Calculated properties

1. melt-quenched amorphous InGaZnO4 (quench rate 3 K/ps), 10 O atoms (those within 4 Å of the defect) at an O vacancy (charge 0; the missing O was bonded to 1 Ga and 2 Zn; nearest metals Zn at 1.5 Å, Ga at 1.7 Å, Zn at 1.9 Å, Zn at 3.2 Å and Zn at 3.5 Å): DFT-r2SCAN (remark: not checked against measurements; a learned potential made the glass) mean initial-state chemical shift in O 1s binding energy with respect to the same sites in the defect-free host 0.01 eV
2. α-quartz SiO2 in P3_221, No. 154, complex formed by a nitrogen atom occupying an oxygen lattice site and a boron atom occupying a silicon lattice site, charge -1, spin 1/2, about C1 symmetry, nucleus: O with 1 B at 1.47 Å and 1 Si at 1.58 Å, 2.43 Å from the atom with the most spin: r2SCAN on HSE06 geometries (remark: in a test radical the isotropic part was over 25% off the all-electron value) isotropic hyperfine interaction with the oxygen-17 nucleus -3.95 MHz, anisotropic ¹⁷O hyperfine coupling constant b (A∥ = a + 2b) -4.98 MHz